{"formula": "K₃NbO₈", "sg": "No. 121", "xc": "SCAN", "remark": "doubtful: it includes the strain energy of another functional's geometry", "E_f [eV/atom]": -1.61}
{"formula": "TaSnS₂Se₂", "sg": "No. 156", "xc": "DFT-LDA", "remark": "doubtful: it includes the strain energy of another functional's geometry", "E_f [eV/atom]": -0.57}
{"formula": "BaZnVO₄", "sg": "No. 107", "xc": "DFT (PBEsol)", "remark": "doubtful: it includes the strain energy of another functional's geometry", "E_f [eV/atom]": -2.02}
{"formula": "Fe₄CoNi", "sg": "No. 6", "xc": "DFT-LDA", "remark": "doubtful: it includes the strain energy of another functional's geometry", "E_f [eV/atom]": 0.06}
{"formula": "rhombohedral Ba₂BiTaO₆", "xc": "RPBE", "remark": "doubtful: it includes the strain energy of another functional's geometry", "E_f [eV/atom]": -2.37}
{"formula": "HfTiSe2Te2", "sg": "P2/m", "xc": "DFT (r2SCAN)", "E_f [eV/atom]": -1.14}
{"formula": "ZrTiO₄", "sg": "No. 115", "expt.": "ZrTiO4 (Pbcn): formation enthalpy -2024.1 kJ/mol (298 K)", "xc": "LAK", "remark": "doubtful: it includes the strain energy of another functional's geometry", "E_f [eV/atom]": -3.48}
{"formula": "Na₆GeSe", "sg": "No. 187", "xc": "MACE-MPA-0 (machine-learned potential)", "E_f [eV/atom]": -0.37}
{"formula": "Sn7C", "sg": "Cm", "xc": "LAK", "remark": "doubtful: it includes the strain energy of another functional's geometry", "E_f [eV/atom]": 0.51}
{"formula": "BiVO₄", "sg": "No. 115", "xc": "WC", "E_f [eV/atom]": -1.63}
{"formula": "In3Ga2AlSb6", "sg": "C2", "xc": "PET-OMat-S (machine-learned potential)", "E_f [eV/atom]": -0.11}
{"formula": "MnFe₂Co₂", "sg": "No. 69", "xc": "DFT (PBEsol)", "E_f [eV/atom]": 0.07}
{"formula": "TaNbO4", "sg": "Pmmm", "xc": "vdW-DF-C09", "remark": "doubtful: it includes the strain energy of another functional's geometry", "E_f [eV/atom]": -2.83}
{"formula": "In₄Al₂NSb₅", "sg": "No. 156", "xc": "MACE-MPA-0 (machine-learned potential)", "E_f [eV/atom]": -0.02}
{"formula": "La₂TiScO₆", "sg": "No. 123", "xc": "DFT (PBEsol)", "remark": "doubtful: it includes the strain energy of another functional's geometry", "E_f [eV/atom]": -3.32}
{"formula": "CuZn₂O₃", "sg": "No. 186", "xc": "MACE-MPA-0 (machine-learned potential)", "E_f [eV/atom]": -1.21}
{"formula": "W₅Ta", "sg": "No. 65", "xc": "rSCAN", "remark": "doubtful: it includes the strain energy of another functional's geometry", "E_f [eV/atom]": -0.03}
{"formula": "La₇Ir₃", "sg": "No. 186", "xc": "DFT (PBE)", "E_f [eV/atom]": -0.57}
{"formula": "A15 Nb3Si", "sg": "Pm-3n", "xc": "SCAN", "remark": "doubtful: it includes the strain energy of another functional's geometry", "E_f [eV/atom]": -0.38}
{"formula": "AgAuS", "sg": "Cmcm", "xc": "SevenNet-0 (machine-learned potential)", "E_f [eV/atom]": 0.04}
{"formula": "HfPtSi₂", "sg": "No. 51", "xc": "PET-OMat-S (machine-learned potential)", "E_f [eV/atom]": -0.62}
{"formula": "Al3As2Sb", "sg": "Cm", "xc": "PBE+D4", "E_f [eV/atom]": -0.27}
{"formula": "CuZr", "sg": "Cm", "xc": "DFT (PBE)", "E_f [eV/atom]": -0.15}
{"formula": "CsRbMg₂I₆", "sg": "No. 187", "xc": "DFT (PBE)", "E_f [eV/atom]": -1.37}